According to DFT (r2SCAN), TlCa3InTe4 (space group P3m1) has a volume of 33 Å^3/atom. According to DFT (r2SCAN), BeHoGe (space group P6₃/mmc, #194) has a volume of 18 Å^3/atom. According to r2SCAN+U, Co₂Sr₃O₆ (space group C2/m, #12) has a volume of 14 Å^3/atom. According to DFT (r2SCAN), BeAg₂₄Sr₇F₄₈ (space group Cm, #8) has a volume of 16 Å^3/atom. At the DFT (r2SCAN) level, Al₄Zn₄Cd₃Se₁₂ (space group P1, #1) shows a volume of 25 Å^3/atom. According to DFT (r2SCAN), Sc2WO6 (space group P321) has a volume of 12 Å^3/atom. At the r2SCAN+rVV10 level, IrBiS₃ (space group Pnma, #62) shows a volume of 20 Å^3/atom. At the DFT (PBEsol) level, GaNaSi (space group P6₃/mmc, #194) shows a volume of 22 Å^3/atom. At the DFT (r2SCAN) level, GdZr6WO16 (space group I-4m2) shows a volume of 11 Å^3/atom. According to DFT (r2SCAN), Y5Ga4 (space group Pnma) has a volume of 25 Å^3/atom. At the r2SCAN+rVV10 level, Y2MgTe4 (space group R-3m) shows a volume of 32 Å^3/atom. At the DFT (r2SCAN) level, RuV₃ (space group Fm-3m, #225) shows a volume of 13 Å^3/atom. According to DFT (r2SCAN), Ca12Ga8Al3SbSi12N36 (space group P1) has a volume of 12 Å^3/atom. According to DFT (r2SCAN), SrYMgTaO6 (space group Pc) has a volume of 12 Å^3/atom. According to r2SCAN+D4, YbHo₂N₂ (space group P-3m1, #164) has a volume of 18 Å^3/atom. At the DFT (r2SCAN) level, InAgGeS₄ (space group I-4, #82) shows a volume of 25 Å^3/atom. At the r2SCAN+rVV10 level, ordered Bi₂Se₂.₅S₀.₅ (space group C2/m, #12) shows a volume of 30 Å^3/atom. At the DFT (PBEsol) level, Sc₁₁Lu₄O₂₁ (space group P-1, #2) shows a volume of 11 Å^3/atom. According to DFT (r2SCAN), MgGeN2 (space group P-6) has a volume of 14 Å^3/atom. At the r2SCAN+rVV10 level, ordered Hg₀.₂₅Cd₀.₇₅Te₂ (space group R-3, #148) shows a volume of 31 Å^3/atom. According to DFT (r2SCAN), Pb12Ti11TcO35F (space group P1) has a volume of 13 Å^3/atom. According to DFT (r2SCAN), Ti₃Mg₂O₈ (space group P6₃mc, #186) has a volume of 11 Å^3/atom. According to r2SCAN+U, ordered Cs₀.₅Li₀.₅CuSi₂O₆ (space group C2/m, #12) has a volume of 13 Å^3/atom. At the r2SCAN+rVV10 level, CdDyCsS₃ (space group Cmcm, #63) shows a volume of 28 Å^3/atom.